Computed values

An O atom (bonded to 2 In and 1 Ga; 1.74 Å from the defect) at an O vacancy holding two H (charge +2; as one H on metal and a hydroxyl; the missing O was bonded to 3 In; nearest metals In at 2.0 Å, In at 2.2 Å, In at 2.2 Å, Ga at 3.0 Å and Zn at 3.1 Å) in amorphous indium gallium zinc oxide with an atomic ratio of In:Ga:Zn = 4:2:3 was studied in r²SCAN (remark: not checked against measurements; a learned potential made the glass; without the cell's charged background, about 0.2 eV higher per unit of positive charge; with the core hole its sign may differ), where its O 1s binding energy shift without final-state effects, relative to the O average in the defect-free film equals 0.44 eV and its initial-state O 1s core-level binding energy shift relative to the same atom in the defect-free structure equals 0.81 eV.
Within ωB97X-D3(BJ), gaseous TaF5(OH2)⁻ (doublet, anion of: aquapentafluorotantalum) is found to have a highest F Hirshfeld spin population of 0.06 and a Hirshfeld spin population on the aqua ligand of 0.03.
Within rev-vdW-DF2, NH adsorbed on Pt(111) is found to have a d_min(N–Pt), adsorbate N to surface Pt of 2.00 Å and a r(N–H) within the adsorbate of 1.03 Å.
The F_i–Si_Hf center in monoclinic HfO2 (in its lowest form at each charge) was studied in DD-r2SCAN (remark: not checked against measurements), where its relaxation volume at charge -1, Fermi level at the top of the valence band equals 17.5 Å^3, its Ω_rel for q = -1 with EF at the conduction-band minimum equals 16.3 Å^3, its dΔE_f/dε for (001) in-plane biaxial strain (positive in tension), q = -1, εF = 0 at the VBM equals -147 meV/% and its ∂E_form/∂ε for [100] uniaxial loading with free lateral relaxation, tensile strain positive, charge -1, Fermi energy at the VBM equals -145 meV/%.
The reaction PhSH → SPh* + H* (by S-H scission, opening one of the surface's Si-O bonds; PhSH = benzenethiol) on methylated amorphous SiO2 with 2.8 × 10¹⁴ Si-CH3/cm² and 1.4 × 10¹⁴ OH/cm² (SiOCH model) (1.45 nm² cell, gas at 10 Pa) was studied in transition-state theory on ωB97M-V//r2SCAN+rVV10 (remark: r2SCAN+rVV10 missed its lab check on sticking probabilities; one patch of a glass that a learned potential made; the saddle may be that of another motion; the slab may have a lower form; with estimated vibrations), where its lg(k/s⁻¹) for the reaction starting from the adsorbed state, 250 °C equals -9.8.
Within ωB97M-V//PBE0-D3(BJ), the gas-phase reaction CoCl2(NH2Me) → CoCl2 + MeNH2 (remark: this method missed its lab check) is found to have a BDE_298 of 113.2 kJ mol⁻¹, a ΔG_rxn at 298 K and 1 bar of 76 kJ mol⁻¹, a ΔG_rxn at 500 K and 1 bar of 49 kJ mol⁻¹ and a ΔG_rxn at 700 K and 1 bar of 22 kJ mol⁻¹.
Within r2SCAN-D4/SMD//B3LYP-D4, Si–N bond cleavage by F⁻ in the silicon nitride cluster model Si(OH)3-NH2 in aqueous solution (4 further explicit waters, etchant at 1 mol/L, associative path) (remark: this method missed its lab check; ωB97M-V's Si-N barriers are far below those from measured etch rates) is found to have a maximum Gibbs energy rise from the reactants or any minimum to a later transition state at 25 °C of 36.5 kJ mol⁻¹ and a decadic logarithm of the Eyring–Polanyi rate per bond in s⁻¹ at 25 °C with etchant at 1 mol dm⁻³ of 6.4.
Within r2SCAN-D4//ωB97X-D3(BJ), the post-abstraction complex for TiCl3 + H → TiCl2 + HCl (gas phase) (triplet) (remark: not checked against measurements) is found to have a H − H(separated reactants) at 298 K of -22.0 kJ mol⁻¹.
Within r2SCAN+rVV10, the reaction O-H* + Mo(PhEt)2 → O-Mo(PhEt)(PhEt·H)* (Mo(PhEt)2 = bis(ethylbenzene)molybdenum) at a full inhibitor layer of butylphosphonic acid (bound by BuPO3H2 + OH* → PC4H10O3* + H2O; 5.4 per nm²) on a-Al2O3 (7.2 OH/nm²) (1.11 nm² cell) (remark: not checked against measurements; a surface atom is drawn up, over an unknown barrier; crowded by its periodic images; from a constrained structure, not a true saddle; one patch of a glass that a learned potential made; the reference layer relaxed to a lower form; the slab has a lower form) is found to have a reaction barrier from the adsorbed state of 16.14 eV.
the reaction CCCC* → CCC* + C* on Al/Co-terminated CoAl(110) was studied in harmonic transition-state theory on optB88-vdW//rev-vdW-DF2 (remark: the same calculation in rev-vdW-DF2 missed its lab check on barriers), where its lg(k_fwd/s⁻¹) at 200 °C equals -3.5, its lg(k_fwd/s⁻¹) at 300 °C equals -0.6 and its lg(k_fwd/s⁻¹) at 400 °C equals 1.4.
The reaction Mo(PhEt)2 → C16H19Mo* + H* (by C-H scission; Mo(PhEt)2 = bis(ethylbenzene)molybdenum) at a full inhibitor layer of (dimethylamino)trimethylsilane (bound by SiMe3(NMe2) → SiC5H14N* + ½ H2; 2.0 per nm²) on clean W(110) surface (1.48 nm² cell, gas at 10 Pa) was studied in transition-state theory on rev-vdW-DF2//r2SCAN+rVV10 (remark: not checked against measurements; an unconfirmed saddle; other bonds change too; the inhibitors move aside, over an unknown barrier; with estimated vibrations), where its Arrhenius activation energy for reaction from the adsorbed state (250 °C) equals 1.30 eV, its lg(k/s⁻¹) for the reaction starting from the adsorbed state, 250 °C equals -0.9 and its log kb (base 10, backward reaction, s⁻¹) at 250 °C equals 9.0.
the gas-phase dissociation AlCl(OMe)⁻ → AlCl⁻ + OCH3 was studied in ωB97M-V//ωB97X-D3(BJ) (remark: not checked against measurements), where its energy of dissociation at 0 K equals 4.62 eV.